crystal; space group; system; theory; result
Pb4TeSe3; Pm-3m; -; DFT-PBE; mean atomic volume 31.5 Å3/atom
monoclinic In2AlPAs2(0 1 0) slab; Cm, No. 8; t_film = 4.2 Å; RPBE+D3; E_vac − E_VBM 5.30 eV
monoclinic Si2GeO6; C2, No. 5; -; DFT-PBEsol; avg. distance from Si to its 4 NNs 1.628 Å
tetragonal Ti2Nb2CN3; I4/mmm, No. 139; Pb_Nb defect, site fraction 1/8; DFT-PBEsol; density of states within about 0.4 eV of the Fermi energy 0.415 states/eV per atom